Computed values

RPA@r2SCAN predicts that Ta3MoC4 (Pm-3m) has a TaC–MoC mixing energy (Fm3̄m endmembers as reference) of -1.266 meV atom⁻¹.
HSE06 gives tetragonal TaMoC₂ (P4/mmm) (remark: doubtful: it includes the strain energy of another functional's geometry) a TaC–MoC mixing energy (Fm3̄m endmembers as reference) of 10.12 meV atom⁻¹.